First-principles data

With GGA-PBEsol, we obtain for a W dopant on a Sb site (site 2 of 2) in In4 Sb3 Se1 (space group I-42m) (1 of 12 replaced) a density of states within about 0.4 eV of the Fermi level of 0.345 states/eV per atom.